DFT results

Crystal & Space group & Functional & Main component V$_{zz}$ of the EFG tensor at Rb [×10²¹ V/m²] & Asymmetry parameter of the electric field gradient at Rb & Size of the Rb NMR quadrupolar coupling C$_{Q}$ [MHz] & Position of the highest-frequency peak in the rubidium NQR spectrum [MHz] & Main component V$_{zz}$ of the EFG tensor at Fe [×10²¹ V/m²] & Asymmetry parameter of the electric field gradient at Fe \\
\hline
tetragonal Rb$_{4}$FeTeCl$_{12}$ & P4/mmm, no. 123 & r²SCAN+U+rVV10 & -1.38 & 0.31 & 4.46 & 2.26 & -0.73 & 0.00 \\